Simulation summary

monoclinic MgGaTiN3 (Cc) | DFT (r2SCAN) | piezoelectric d coefficient for hydrostatic loading 2.7 pC/N | highest piezoelectric charge constant in shear 14.2 pC/N | largest squared coupling factor of the thickness-shear mode 9.5 %
MgTeS3 (P63) | r2SCAN+rVV10 | piezoelectric d coefficient for hydrostatic loading 19.8 pC/N | minimum principal piezoelectric strain coefficient for a field along the polar axis 1.6 pC/N | highest piezoelectric charge constant in shear 19.6 pC/N | largest squared coupling factor of the thickness-shear mode 6.0 %
MgAl2TiN4 (Pmn21) | DFT (r2SCAN) | piezoelectric d coefficient for hydrostatic loading 2.9 pC/N | minimum principal piezoelectric strain coefficient for a field along the polar axis -4.8 pC/N | highest piezoelectric charge constant in shear 12.6 pC/N | largest squared coupling factor of the thickness-shear mode 10.8 %
trigonal YAlN2 (P3121) | DFT (r2SCAN) | piezoelectric d coefficient for hydrostatic loading 0.0 pC/N | highest piezoelectric charge constant in shear 12.6 pC/N | largest squared coupling factor of the thickness-shear mode 8.5 %
rhombohedral NaNbO3 (R3c) | DFT (r2SCAN) | piezoelectric d coefficient for hydrostatic loading 13.9 pC/N | minimum principal piezoelectric strain coefficient for a field along the polar axis -0.9 pC/N | highest piezoelectric charge constant in shear 171.0 pC/N | largest squared coupling factor of the thickness-shear mode 64.9 %
SiO2 (P61) | DFT (r2SCAN) | piezoelectric d coefficient for hydrostatic loading 1.1 pC/N | minimum principal piezoelectric strain coefficient for a field along the polar axis -0.8 pC/N | highest piezoelectric charge constant in shear 1.6 pC/N | largest squared coupling factor of the thickness-shear mode 0.5 %
LaAlN2 (P3121) | DFT (r2SCAN) | piezoelectric d coefficient for hydrostatic loading 0.0 pC/N | highest piezoelectric charge constant in shear 9.9 pC/N | largest squared coupling factor of the thickness-shear mode 4.5 %
orthorhombic Ba2TiO4 (Fmm2) | DFT (r2SCAN) | piezoelectric d coefficient for hydrostatic loading 28.3 pC/N | minimum principal piezoelectric strain coefficient for a field along the polar axis -16.0 pC/N | highest piezoelectric charge constant in shear 120.7 pC/N | largest squared coupling factor of the thickness-shear mode 43.4 %